DFT results

We ran r2SCAN ΔSCF on HSE06 geometries on an Al atom (bonded to 4 O at 1.69 to 1.84 Å; 2.3 Å from the defect's centre; 1.8 Å into the amorphous Al2O3 from the interface at the Ga face (0001) of GaN) at an O vacancy (charge +2; 0.8 Å into the amorphous Al2O3 from the interface at the Ga face (0001) of GaN) in a stack of Al2O3/GaN(0001) (remark: atoms' shifts narrowly missed their lab check; one small model of the interface; the glass has partly ordered; includes a wider rearrangement of the stack; the frozen core made Al's shifts 12% off in test molecules) and found that its core-level Al 2p binding-energy shift (relative to the mean line inside the amorphous Al2O3 without the defect) is 0.28 eV. We ran HSE06 ΔSCF on r2SCAN geometries on Si incorporated on the Al sublattice (Si_Al) in aluminium nitride (AlN) (charge -1, atom: Al with 4 N at 1.90 to 2.00 Å and 1 Si at 2.45 Å, 2.5 Å from the defect) (remark: such values missed their lab check, which had only other elements) and found that its core-level Al 2p binding-energy shift (relative to the perfect crystal) is -0.86 eV. We ran PBEsol ΔSCF on r2SCAN geometries on C incorporated on the O sublattice complexed with H in an interstitial position (C_O–H_i) in α-aluminum(III) oxide [R-3c, rhombohedral] (charge +3, atom: Al with 5 O at 1.79 to 1.92 Å and 1 H at 1.82 Å, 1.8 Å from the defect) (remark: such values missed their lab check, which had only other elements) and found that its core-level Al 2p binding-energy shift (relative to the perfect crystal) is 1.42 eV. We ran r2SCAN ΔSCF on an O vacancy (V_O) in rhombohedral lanthanum aluminium oxide [R-3c, rhombohedral] (charge +2, atom: Al with 5 O at 1.77 to 1.86 Å, 2.1 Å from the defect) (remark: such values missed their lab check, which had only other elements) and found that its core-level Al 2p binding-energy shift (relative to the perfect crystal) is 0.26 eV, its initial-state part of the Al 2p shift (relative to the perfect crystal) is 0.28 eV and its final-state (screening) part of the Al 2p shift (relative to the perfect crystal) is -0.02 eV. We ran PBEsol ΔSCF on HSE06 geometries on an Al atom (bonded to 4 O at 1.73 to 1.85 Å; 2.0 Å from the defect's centre; 1.4 Å into the amorphous Al2O3 from the interface) at an O vacancy (charge +2; 0.5 Å into the amorphous Al2O3 from the interface) in a stack of amorphous HfO2 on an amorphous Al2O3 substrate (remark: atoms' shifts narrowly missed their lab check; one small model of the interface; includes a wider rearrangement of the stack; the frozen core made Al's shifts 12% off in test molecules) and found that its core-level Al 2p binding-energy shift (relative to the mean line inside the amorphous Al2O3 without the defect) is 0.77 eV, its initial-state part of the Al 2p shift (relative to the mean line inside the amorphous Al2O3 without the defect) is 0.96 eV and its final-state (screening) part of the Al 2p shift (relative to the mean line inside the amorphous Al2O3 without the defect) is -0.19 eV. We ran r2SCAN ΔSCF on Al incorporated on the Ga sublattice complexed with an In vacancy (Al_Ga–V_In) in indium gallium zinc oxide (InGaZnO4) [P2/m, monoclinic] (Ga and Zn ordered in rows, charge -3, on the In site with 6 O at 2.15 to 2.21 Å, atom: Al with 5 O at 1.78 to 2.13 Å, part of the defect) (remark: such values missed their lab check, which had only other elements) and found that its core-level Al 2p binding-energy shift (relative to Al on Ga's site at charge 0) is -0.96 eV, its initial-state part of the Al 2p shift (relative to Al on Ga's site at charge 0) is -0.96 eV and its final-state (screening) part of the Al 2p shift (relative to Al on Ga's site at charge 0) is 0.00 eV. When an Al atom (bonded to 4 O at 1.77 to 1.96 Å and 1 F at 1.78 Å; bonded to the added F; 3.3 Å into the amorphous Al2O3 from the interface) at an O vacancy with added 2 F (charge 0; 5.6 Å into the amorphous Al2O3 from the interface) in a stack of amorphous Al2O3 on an amorphous InGaZnO4 substrate is calculated with PBEsol ΔSCF on HSE06 geometries (remark: atoms' shifts narrowly missed their lab check; one small model of the interface; the frozen core made Al's shifts 12% off in test molecules), the core-level Al 2p binding-energy shift (relative to the same atom without the defect) is 0.45 eV, the initial-state part of the Al 2p shift (relative to the same atom without the defect) is 0.39 eV and the final-state (screening) part of the Al 2p shift (relative to the same atom without the defect) is 0.06 eV. We ran PBEsol ΔSCF on HSE06 geometries on an Al atom (bonded to 4 O at 1.71 to 1.82 Å; 2.8 Å from the defect's centre; 3.0 Å into the amorphous Al2O3 from the interface) at an O vacancy with added H (charge +1; 0.3 Å into the amorphous Al2O3 from the interface) in a stack of amorphous Al2O3 on amorphous SiO2 (remark: atoms' shifts narrowly missed their lab check; one small model of the interface; includes a wider rearrangement of the stack; the frozen core made Al's shifts 12% off in test molecules) and found that its core-level Al 2p binding-energy shift (relative to the same atom without the defect) is 1.26 eV, its initial-state part of the Al 2p shift (relative to the same atom without the defect) is 1.32 eV and its final-state (screening) part of the Al 2p shift (relative to the same atom without the defect) is -0.06 eV. We ran r2SCAN ΔSCF on an Al atom (bonded to 1 H at 1.68 Å and 3 O at 1.74 to 1.80 Å; bonded to the added H; 2.8 Å into the amorphous Al2O3 from the electrode's outer plane) at H on O's site (1.8 Å into the amorphous Al2O3 from the electrode's outer plane) in a stack of amorphous Al2O3 between TiN(001) electrodes with 5.2 more O per nm² (remark: atoms' shifts narrowly missed their lab check; one small model of the interface; the stack has a lower, rebuilt form; the frozen core made Al's shifts 12% off in test molecules) and found that its core-level Al 2p binding-energy shift (relative to the same atom without the defect) is 0.08 eV.